Computed values

Compound	Symmetry	observed	Method	Bulk modulus B_0 [GPa]
tetragonal BaSrCa2S8	P422, #89	-	SevenNet-l3i5 (machine-learned potential)	42
rhombohedral cadmium monosulfide (CdS)	R3m, #160	CdS (P63mc): bulk modulus 62 GPa	Stillinger-Weber (force field)	61